First-principles data

According to DFT-HSE06, a sulfur–carbon defect pair (S_{C}–C_{i}) in 4H-SiC (k-type C site, M = 1 μB (q = +3), M = 0 μB (q = +2), metastable structure at q = +2) (remark: the pair isn't bound at some charges) has a configuration-coordinate difference ΔQ between the q = +3 and q = +2 equilibrium geometries of 2.11 amu^½ Å and a largest atomic displacement between the +3 and +2 charge states of 0.46 Å.
According to DFT-HSE06, an aluminum–hydrogen defect pair (Al_{Si}–H_{i}) in α-quartz SiO2 (P3_221, #154) (spin-polarized, total moment 0 μB at charge state 0 and 1 μB at charge state -1) (remark: one charge is never the lowest (negative U)) has a configuration-coordinate difference ΔQ between the q = 0 and q = -1 equilibrium geometries of 3.72 amu^½ Å and a largest atomic displacement between the 0 and -1 charge states of 1.46 Å.